According to PBE0-D3(BJ) on r2SCAN+rVV10 geometries, the reaction Si-O + CH3OH → Si-OCH3 + H-O of one molecule with one Si-O bond in amorphous La2Si2O7 (at one 1.64 Å bond picked as typical, with the attacked Si bonded to 4 O, and the leaving O to 1 Si and 2 La at angles of 86° and 165° to the bond) (remark: a learned potential made the glass; the molecule splits at another bond first) has a computed gap of the cell at Γ (in the product) of 6.61 eV.
According to r2SCAN+rVV10, the reaction Ti-O + HBr → Ti-Br + H-O of one molecule with one Ti-O bond in amorphous TiO2 (at one 1.77 Å bond picked as typical, with the attacked Ti bonded to 6 O, and the leaving O to 2 Ti at an angle of 155° to the bond) (remark: a learned potential made the glass) has a computed gap of the cell at Γ (before the molecule comes) of 3.00 eV.
At the PBE0-D3(BJ) on r2SCAN+rVV10 geometries level, the reaction Si-Si + HCl → Si-Cl + H-Si of one molecule with one Si-Si bond in a-Si:H with C_H = 10 at.% (simulation cell: H12Si108) (at one representative 2.41 Å bond, attacked Si coordinated to 4 Si, leaving Si coordinated to 4 Si at 90°, 107° and 118° to that bond) (remark: a learned potential made the glass; the highest of 2 saddles) shows a computed gap of the cell at Γ (at the transition state) of 2.00 eV.
According to r2SCAN+rVV10, the reaction Ta-N + HCl → Ta-Cl + H-N of one molecule with one Ta-N bond in a-Ta3N5 (one bond selected for low ETS, r = 2 Å, CN(attacked Ta) = 5 N, CN(leaving N) = 3 Ta, θ(Ta–N–Ta) = 113° and 137° relative to the bond) (remark: a learned potential made the glass) has a computed gap of the cell at Γ (before the molecule comes) of 1.72 eV.